Simulation summary

We ran r2SCAN+rVV10 on tetragonal BaRu₂Sb₂ (I4/mmm) and found that its DOS at the Fermi level is 0.318 per eV per atom.

When monoclinic LiSr₇Ir₁₆O₄₈ (Cm) is calculated with r²SCAN, the DOS at the Fermi level is 0.00 per eV per atom.

When triclinic Zn₅Ga₁₆Sn₃SbAs₂₃ (P1) is calculated with r²SCAN, the DOS at the Fermi level is 0.16 per eV per atom.

When BaCuSi (Pnma) is calculated with r²SCAN, the DOS at the Fermi level is 0.495 per eV per atom.

We ran r²SCAN on PdSbO4 (Cmmm) and found that its DOS at the Fermi level is 0.188 per eV per atom.